[r2SCAN ΔSCF on HSE06 geometries] amorphous SiO₂ with a monoclinic HfO₂(001) overlayer, Si atom (bonded to 4 O at 1.58 to 1.70 Å; 1.8 Å from the defect's centre; 1.1 Å into the amorphous SiO2 from the interface) at an O vacancy (charge +2; 0.6 Å into the amorphous SiO2 from the interface) in a stack (remark: atoms' shifts narrowly missed their lab check; one small model of the interface; atoms move off their sites; the frozen core made Si's shifts 12% too large in test molecules): ΔEB(Si 2p) relative to the same atom in the defect-free system = 1.66 eV
[r2SCAN ΔSCF on HSE06 geometries] SiO₂/Si(001) (biaxial strain: 1.5%, compressive), Si atom (bonded to 4 Si at 2.35 to 2.56 Å; 3.5 Å from the defect's centre; 7.6 Å into the Si from the interface) at a Si vacancy (charge 0; 7.7 Å into the Si from the interface) in a stack (remark: atoms' shifts narrowly missed their lab check; one small model of the interface; the frozen core made Si's shifts 12% too large in test molecules): Si 2p binding energy shift with respect to the average in the interior of defect-free silicon = 0.16 eV
[HSE06 ΔSCF] SiO₂/4H-SiC(11̄00) interface, Si atom (bonded to 3 C at 1.87 to 1.99 Å; 1.9 Å from the defect's centre; 1.8 Å into the 4H-SiC from the interface) at a C vacancy (charge 0; 3.7 Å into the 4H-SiC from the interface) in a stack (remark: atoms' shifts narrowly missed their lab check; one small model of the interface; the frozen core made Si's shifts 12% too large in test molecules): ΔEB(Si 2p) relative to the same atom in the defect-free system = -0.61 eV